PET-OMAD-S (machine-learned potential) run on ordered Ge0.75Sn0.25 [P-4m2, No. 115] (remark: without LO-TO splitting) finished: highest zone-center phonon frequency = 255 cm⁻¹
LDA run on B2 rhodium aluminide [Pm-3m, No. 221], at 3 GPa (remark: without LO-TO splitting) finished: highest zone-center phonon frequency = 305 cm⁻¹
PBEsol run on CoAl3 [P4/mmm, No. 123] (remark: without LO-TO splitting) finished: highest zone-center phonon frequency = 318 cm⁻¹
PBEsol run on NbMo2 [P-3m1] (remark: without LO-TO splitting) finished: highest zone-center phonon frequency = 239 cm⁻¹
PBEsol run on fluorite-type CoSi2 [Fm-3m], at 5 GPa (remark: without LO-TO splitting) finished: highest zone-center phonon frequency = 359 cm⁻¹
PET-OMAD-S (machine-learned potential) run on ordered AlP0.5As0.5 [R3m, No. 160] (remark: without LO-TO splitting) finished: highest zone-center phonon frequency = 412 cm⁻¹
PBEsol run on RuNiAl2 [P4/mmm, No. 123], keeping the RuNiSi2 lattice (remark: without LO-TO splitting) finished: highest zone-center phonon frequency = 433 cm⁻¹
PBEsol run on YScGa2N4 [P4mm] (remark: without LO-TO splitting) finished: highest zone-center phonon frequency = 768 cm⁻¹
PBEsol run on Sc2InAlN4 [R-3m] (remark: without LO-TO splitting) finished: highest zone-center phonon frequency = 672 cm⁻¹
PBE run on TaMoN2 [P-6m2, No. 187] (remark: without LO-TO splitting) finished: highest zone-center phonon frequency = 573 cm⁻¹
PBEsol run on Co2ZrSi2 [I4/mmm, No. 139], at 10 GPa (remark: without LO-TO splitting) finished: highest zone-center phonon frequency = 558 cm⁻¹
PET-MAD-S 1.6 (machine-learned potential) run on WMoCSi [P3m1, No. 156] (remark: without LO-TO splitting) finished: highest zone-center phonon frequency = 641 cm⁻¹